Computed values

reduced-density amorphous InGaZnO4 (ρ = 5.24 g cm⁻³), 11 O atoms (those within 4 Å of the defect) at an O vacancy holding two H (charge 0; as two H on metals; the missing O was bonded to 2 Ga and 1 Zn; nearest metals Zn at 1.7 Å, Ga at 2.0 Å, Ga at 2.7 Å, Zn at 2.8 Å and Zn at 3.5 Å) | r2SCAN (remark: not checked against measurements; a learned potential made the glass; includes a lasting rearrangement of the glass) | mean initial-state O 1s binding-energy shift (relative to the same atoms without the defect): 0.08 eV